Calculated properties

gaseous Rh(C2H4)(acac), acac: acetylacetonate by ωB97M-V//ωB97X-D3(BJ) -> singlet–triplet energy difference (triplet minus singlet) 33.1 kJ/mol
gaseous Mo(CH2SiH2CH2SiH2N(CH3)2)(N(CH3)2)3 by ωB97M-V//ωB97X-D3(BJ) -> singlet–triplet energy difference (triplet minus singlet) 12.0 kJ/mol